compound & case & theory & remark & energy change on moving the solute from a substitutional site in bulk CoSi2 to the most stable segregation site [eV] \\
\hline
P substituting for Si at the Σ9 (221)[1-10] symmetric tilt grain boundary in fluorite CoSi2 & one solute per 1.27 nm² of boundary area & r2SCAN & not checked against measurements & -0.34 \\